Compound & Symmetry & System & Theory & Remark & Result & experimental value \\
\hline
silver gold sulfide (AgAuS) & Ima2 & P1 chemical order, 50% hetero-pairs & PET-OMat-S+D3(BJ) (machine-learned potential) & - & V/N 21.9 Å³/atom & - \\
MnFe2Pt2Pd & P4/mmm & - & AM05 & - & formation enthalpy -0.15 eV per atom & - \\
intermetallic Cu$_7$Pb & Fm$\bar{3}$m & - & r2SCAN-L & - & average DOS within approximately ±0.2 eV of the Fermi level 0.295 states/eV per atom & - \\
GeTl$_2$S$_4$ & C2/m & - & MS2 & - & computed electronic band gap 0.00 eV & - \\
Ta3Nb4Fe & P4/mmm & no spin & r²SCAN & doubtful: it includes the strain energy of another functional's geometry & total energy with respect to the ferromagnetically initialised solution 315.9 meV per Fe atom & - \\
titanium chromium sulfide (TiCr$_2$S$_6$) & C2/m & [010] axis strained uniaxially by -1.5% & r2SCAN+SOC & - & total magnetic moment per atom 0.49 μB per atom & - \\
NaLiRaSnSe$_4$ & I$\bar{4}$ & (001)-plane biaxial strain: -2.4% & r²SCAN & - & V/N 28.9 Å³/atom & - \\
magnesium tin oxide (MgSn$_5$O$_6$) & P4mm & - & r2SCAN+rVV10 & - & hole effective mass (harmonic mean over directions) 1.335 m₀ & - \\
iron digermanide (FeGe$_2$) & P4/mmm & NSP calculation & GGA-PBEsol & - & cell parameter a 2.811 Å; unit-cell edge length c 5.353 Å; D$_{calc}$ 7.895 g cm⁻³; ⟨d$_{NN}$⟩ 2.458 Å & FeGe2 (tetragonal, I4/mcm): density 7.7 g/cm³ \\
LuAuO2 & R-3m & - & GGA-PBEsol & - & CBM effective mass 0.60 m₀ & - \\
LuFeNO & P4/mmm & - & r²SCAN & doubtful & polycrystalline shear modulus in the Voigt-Reuss-Hill approximation 90.78 GPa; E$_{Hill}$ 230.6 GPa; second-order elastic constant C$_{44}$ 66.50 GPa; ν$_{VRH}$ 0.270; polycrystalline longitudinal sound velocity 5.608 km s⁻¹; isotropic aggregate V$_S$ 3.147 km s⁻¹ & - \\
C$_{14}$H$_{24}$N$_2$NiO$_{15}$P$_4$ & C2/c & 1.5 GPa & HSE & - & max. atomic spin moment m$_s$ 1.713 Bohr magnetons & - \\